{"formula": "MgO", "sg": "Fm-3m", "case": "Sc on Mg's site next to a vacancy of O, charge +1, atom: Mg with 5 O at 2.06 to 2.14 Å, 2.1 Å from the defect", "xc": "PBEsol ΔSCF on r2SCAN geometries", "remark": "such values missed their lab check, which had only other elements; the frozen core may make Mg's shifts 10 to 20% too large", "core-level Mg 2p binding-energy shift (relative to the perfect crystal) [eV]": 0.08}
{"formula": "cubic diamond (C)", "case": "complex of a substitutional magnesium atom and a substitutional magnesium atom, charge -2, atom: Mg with 6 C at 1.94 to 2.29 Å and 1 Mg at 2.12 Å, part of the defect", "xc": "r2SCAN ΔSCF", "remark": "such values missed their lab check, which had only other elements; one k-point can split like atoms by about 0.3 eV; the frozen core may make Mg's shifts 10 to 20% too large", "core-level Mg 2p binding-energy shift (relative to Mg on C's site at charge -2) [eV]": 1.17, "initial-state part of the Mg 2p shift (relative to Mg on C's site at charge -2) [eV]": 1.03, "final-state (screening) part of the Mg 2p shift (relative to Mg on C's site at charge -2) [eV]": 0.14}